Compound & Symmetry & Functional & Result \\
\hline
MnCu$_{14}$Au & Amm2 & DFT-r2SCAN & nearest neighbours (Cu–Cu) 2.49 Å; nearest neighbours (Cu–Au) 2.57 Å; nearest neighbours (Mn–Cu) 2.57 Å \\
K2CeThSe4 & P2/m & r2SCAN+rVV10 & nearest neighbours (Th–Se) 2.94 Å; nearest neighbours (Ce–Se) 3.01 Å; nearest neighbours (K–Se) 3.25 Å \\
PtOCl$_{3}$ & P2/c & r2SCAN+rVV10 & nearest neighbours (O–O) 1.32 Å; nearest neighbours (Pt–O) 2.02 Å; nearest neighbours (Pt–Cl) 2.28 Å \\
C$_{10}$H$_{10}$Br$_{8}$N$_{2}$Sn & P-1 & r2SCAN+rVV10 & nearest neighbours (N–H) 1.03 Å; nearest neighbours (H–C) 1.08 Å; nearest neighbours (N–C) 1.34 Å; nearest neighbours (C–Br) 1.87 Å; nearest neighbours (H–Br) 2.37 Å; nearest neighbours (Sn–Br) 2.61 Å \\
SrLa2P2N6 & P-1 & DFT-r2SCAN & nearest neighbours (P–N) 1.56 Å; nearest neighbours (Sr–N) 2.53 Å; nearest neighbours (La–N) 2.57 Å \\
Hf6IrN & P-1 & DFT-r2SCAN & nearest neighbours (Hf–N) 2.16 Å; nearest neighbours (Hf–Ir) 2.62 Å \\
C$_{8}$H$_{10}$ClN$_{3}$O$_{2}$ & P-1 & r2SCAN+rVV10 & nearest neighbours (H–N) 1.02 Å; nearest neighbours (C–H) 1.08 Å; nearest neighbours (C–O) 1.23 Å; nearest neighbours (C–N) 1.32 Å; nearest neighbours (C–C) 1.38 Å; nearest neighbours (H–Cl) 2.12 Å \\
SmCr$_{4}$Al$_{8}$ & I4/mmm & DFT-r2SCAN & nearest neighbours (Cr–Cr) 2.60 Å; nearest neighbours (Cr–Al) 2.62 Å; nearest neighbours (Al–Al) 2.72 Å; nearest neighbours (Sm–Al) 3.17 Å \\